Q: What does rev-vdW-DF2 give for an ordered monolayer of the amine C4H11N (R-NH2 → RNH2*, R = butyl) on bare (100)-oriented copper surface (surface density 4.51 molecules per nm², 2 in each cell) (remark: this kind of calculation missed its lab check; such changes were mostly too negative; not every molecule is bonded to the surface)?
A: The overlayer-induced change in work function ΔW is -1.80 eV.